Computed values

DFT (r2SCAN) predicts that Ta2SiGe [Pmm2] ([010] axis strained uniaxially by +1.5%) (remark: without LO-TO splitting) has a highest optical phonon frequency at Γ of 363 cm-1.